Crystal	Theory	Adatom–Pd bond length (shortest) at the lowest-barrier diffusion transition state [Å]	Transition-state height above the clean surface's topmost atom, for the lowest-barrier hop [Å]	Bader charge at the saddle point of the lowest-barrier hop [e]	abs(m_s) of the adatom from Hirshfeld partitioning, saddle point of the lowest-barrier hop [Bohr magnetons]
a single In adatom on Pd(111)	PBEsol	2.59	2.13	0.55	0.00